Simulation summary

r2SCAN+rVV10+SOC predicts that a Bi-on-Mo substitution in trigonal W2TiMoS8 (space group #156) (on 1 of 4 sublattice sites) has a substitutional energy of 6.75 eV.
HSE06 predicts that Cd substituting for In (8-fold site) in La3Zn8In3 (space group C2/m) (1 in 6) has an electronic density of states near the Fermi level (within about 0.4 eV) of 0.415 states/eV per atom.
MS0 gives tetragonal Zr5RuFe4 (space group #123) (remark: doubtful: it includes the strain energy of another functional's geometry) a formation energy per atom of -0.38 eV per atom.
PBEsol predicts that the neutral S vacancy (site 4 of 10) in trigonal Hf3ZrTaS10 (space group #156) (45-atom supercell, elemental reference states) (remark: doubtful: it includes the strain energy of another functional's geometry) has an energy of formation of 2.26 eV.
LDA predicts that triclinic ZnAs2F12 (space group #2) (remark: doubtful) has a hole eff. mass (directional harmonic avg.) of 7.825 m0.
r2SCAN gives orthorhombic Au4In3Sb (space group #25) an electronic density of states near the Fermi level (within about 0.4 eV) of 0.334 states/eV per atom.
rev-vdW-DF2 gives a Nb-on-Cu substitution in L12 AuCu3 (space group #221) (on 1 of 24 sublattice sites) an electronic density of states near the Fermi level (within about 0.4 eV) of 0.401 states/eV per atom.
r2SCAN gives trigonal Sc3GaAl2N6 (space group #164) a theoretical width of the largest electronic gap close to EF of 1.382 eV and a theoretical energy separation between the highest filled and lowest empty states of 1.382 eV.